DFT results

| Crystal | Symmetry | Functional | Average volume per atom [A^3/atom] |
|---|---|---|---|
| Cu3VTeS3 | R3m | r2SCAN meta-GGA | 20.8 |